Within DFT-HSE06, Ga3N2P [Cmc21] is found to have a volume per atom of 13.9 A^3/atom.
The (010) surface of Ir2NiCu2Al5 [Amm2] (8.3 Å film) was studied in DFT-r2SCAN, where its N(E) within ~0.2 eV of EF equals 0.323 states/eV per atom.
Within DFT-PBEsol, the (10-11) surface of Sn2Se3 [R-3c] (8.7 Å film) is found to have a γ_surf of 0.34 J/m2.
Within DFT-r2SCAN, Cs4IrO4 [C2/m] is found to have a ΔEf of -1.34 eV per atom.